## TaCrAlC [#187]
HSE12s results
average DOS within approximately ±0.2 eV of the Fermi level: 0.267 states/eV per atom
near-E_F spin polarization: 44.48 %
highest spin moment of any atom: 2.503 μ_B